{"compound": "cubic diamond (carbon)", "system": "N–Sn complex (N_C–Sn_C), charge 0, spin 1/2, about Cs symmetry, nucleus: C with 4 C at 1.53 to 1.55 Å, 2.35 Å from the atom with the most spin", "method": "HSE", "carbon-13 contact hyperfine coupling [MHz]": 14.6, "dipolar ¹³C hyperfine coupling constant T (A∥ = a_iso + 2T) [MHz]": 1.49, "local spin population from Voronoi analysis [electrons]": 0.013, "spin-up minus spin-down s occupation in the atom's PAW sphere [electrons]": 0.002, "integrated p spin density inside the atomic PAW sphere [electrons]": 0.005}
{"compound": "3C-silicon carbide", "system": "Pt replacing Si (Pt_Si), 3C polytype, charge +1, spin 1/2, about C1 symmetry, nucleus: C with 3 Si at 1.86 to 1.91 Å and 1 Pt at 2.02 Å, 2.02 Å from the atom with the most spin", "method": "HSE", "carbon-13 contact hyperfine coupling [MHz]": 13.2, "dipolar ¹³C hyperfine coupling constant T (A∥ = a_iso + 2T) [MHz]": 12.2, "local spin population from Voronoi analysis [electrons]": 0.119, "spin-up minus spin-down s occupation in the atom's PAW sphere [electrons]": 0.004, "integrated p spin density inside the atomic PAW sphere [electrons]": 0.059}